First-principles data

r²SCAN run on CaGeIn4O8 (space group R3m) finished: electron effective mass = 1.32 m_e
HSE run on Ag2KPSe4 (space group I-42m) finished: electron effective mass = 0.19 m_e
GGA-PBEsol run on LiLuTe2 (space group P3m1) finished: electron effective mass = 0.50 m_e
GGA-PBEsol run on RbCdInCl6 (space group P312) finished: electron effective mass = 0.61 m_e
mBJ run on AlAs2In3Sb2 (space group Cmm2) finished: electron effective mass = 0.06 m_e
GGA-PBEsol run on Zn4SeTe3 (space group Pmm2) finished: electron effective mass = 0.09 m_e
GGA-PBEsol run on Mg2SnHg3Se3Te3 (space group Cm) finished: electron effective mass = 0.08 m_e
r²SCAN run on AuI7Sn2 (space group P-1) (remark: doubtful) finished: electron effective mass = 0.68 m_e
r²SCAN run on CFO3RbSr (space group P-6m2), lattice parameters set to KSrCO3F values finished: electron effective mass = 0.57 m_e
WC+SOC run on AgAlTe2 (silver aluminium telluride) (space group P-4m2) finished: electron effective mass = 0.07 m_e
r²SCAN run on AlCaInO4 (space group P21/m) finished: electron effective mass = 0.37 m_e
SCAN+rVV10 run on AsB2Ga4N4P (space group Cm) finished: electron effective mass = 0.22 m_e
GGA-PBEsol run on AgBaNaPbSe4 (space group I-4) (remark: doubtful: the gap is so narrow that the bands may be inverted) finished: electron effective mass = 0.22 m_e
r²SCAN run on Ba2GeN4Si (space group I-4) finished: electron effective mass = 1.65 m_e
r²SCAN run on Cd3ZnSe4 (space group Cm) finished: electron effective mass = 0.10 m_e
r²SCAN run on In2OTe2 (space group I41md) finished: electron effective mass = 0.20 m_e
r²SCAN run on AlN6Sc5 (space group Pmmm) (remark: doubtful) finished: electron effective mass = 0.29 m_e
GGA-PBEsol run on BrCl3I2Rb2Sn (space group Fmm2) finished: electron effective mass = 0.33 m_e
GGA-PBEsol run on AsGa2O8Ta (space group Cmmm) finished: electron effective mass = 0.55 m_e
GGA-PBEsol run on Y2Sc3N5 (space group R3m) finished: electron effective mass = 0.89 m_e
GGA-PBEsol run on IrLiO2 (space group R-3m) finished: electron effective mass = 1.04 m_e
r2SCAN+rVV10 run on AgAsKRb (space group P21/m) finished: electron effective mass = 0.45 m_e
mBEEF run on Ba4O3 (space group P-43m) finished: electron effective mass = 0.40 m_e
M11-L run on Mg2N3Ta (space group C2/c) finished: electron effective mass = 0.70 m_e